| formula | case | method | remark | BE(Ti 2p3/2) relative to E_vac of the surface prior to adsorption (single-line experimental calibration) [eV] |
|---|---|---|---|---|
| bare anatase TiO2(101) | surface Ti atom (bonded to 5 O, and to O of the adsorbate; 0.8 Å below the adsorbate-free surface's top heavy atom; one of 2 alike) beside intact adsorbed RuO4, coverage 0.86 per nm² | r²SCAN ΔSCF on r²SCAN+rVV10 geometries | its lab check passed, but had no case like this; its calibration, in a metal, may not carry over; less sure for a transition metal in a compound | 463.29 |